Computed values

compound  space group  theory  result
orthorhombic HfAu2Zn8  #71  r2SCAN  real permittivity ε′ at 633 nm -4.4; imaginary dielectric function ε_2(633 nm) 28
tetragonal BaPd2Ge2  #139  r2SCAN  interband ε_2 at 3 eV 5.3; interband ε_2 at 5 eV 7.2